First-principles data

1. O12 P3 Rb1 Ti2 (No. 167): r2SCAN shifted to the HSE06 gap long-wavelength index of refraction 1.83, high-frequency dielectric constant 3.33, index of refraction at 589 nm 1.87, static electronic birefringence 0.031, 589 nm birefringence 0.033, Abbe number Vd 23
2. Al2 Ga2 La1 (No. 129): r²SCAN enthalpy of formation -0.51 eV per atom
3. Co2 Ta1 Y1 (No. 123): r²SCAN interband ε2 at 3 eV 18, interband ε2 at 5 eV 10
4. F5 Na1 Pt1 (No. 15): r²SCAN electron DOS effective mass 6.6 m₀, electron effective density of states (Nc) at room temperature 4.3e+20 per cm³, energy distance from the lowest conduction band to the next 1.99 eV, hole mass 9.0 m₀, valence band DOS mass 7.7 m₀, effective density of states for holes at room temperature 5.4e+20 per cm³
5. Ca1 Ga1 Si1 (No. 109): r²SCAN wavelength at the reflectance minimum 620 nm, reflectance at the local minimum of the reflection spectrum 37 %
6. CoGeF6 (R-3): r2SCAN+U magnitude of CQ(Ge) 1.68 MHz, highest nuclear quadrupole resonance frequency of germanium 0.279 MHz, principal component of the electric field gradient at the fluorine site 15.8 ×10²¹ V/m², EFG asymmetry parameter η at the F site 0.17
7. Ca1 Cl6 Pb1 Sr1 (No. 102): HSE06 calculated energy band gap 5.56 eV
8. Ca4SiAs (P4/mmm): r²SCAN bulk elastic modulus 42 GPa